First-principles data

rhombohedral perovskite PrAlO3(11-20)/cubic CdSe(110) interface / r2SCAN+rVV10 / separation work 0.784 J m-2 / minimum distance across the interface d_min 2.22 Å / interface dipole -0.225 eV
polar orthorhombic ZrO2(110) on top of cubic BaSnO3(110) / r2SCAN+rVV10 with HSE06 band edges / valence band discontinuity ΔEv (positive if higher in the film) -0.100 eV / conduction band discontinuity ΔEc (positive if higher in the film) 2.82 eV
tetragonal Mo5Ge3(110)/monoclinic HfO2(10-1) interface / r2SCAN+rVV10 (remark: this method failed a lab check: work of separation) / separation work 1.71 J m-2
tetragonal SrNb4O6(001)/TiSi2(010) (Fddd) interface / r2SCAN+rVV10 / separation work 1.28 J m-2 / minimum distance across the interface d_min 1.78 Å / work function of the film minus that of the substrate -2.56 eV
cubic Co2MnSi(111)/rhombohedral As(0001) interface / r2SCAN+rVV10 / minimum distance across the interface d_min 2.43 Å
I4/mcm Mo5Ge3(100) on Pm-3m Sr3SnO(100) / r2SCAN+rVV10 / separation work 1.94 J m-2 / minimum distance across the interface d_min 2.21 Å / work function of the film minus that of the substrate 1.11 eV
P2/c InNbO4(110) on P-62m NaO(10-10) / r2SCAN+rVV10 / separation work 1.48 J m-2 / minimum distance across the interface d_min 2.11 Å / interface dipole 0.867 eV
Fm-3m LaBi(100) on I-42d ZnGeP2(100) / r2SCAN+rVV10 / minimum distance across the interface d_min 2.59 Å / interface dipole -1.03 eV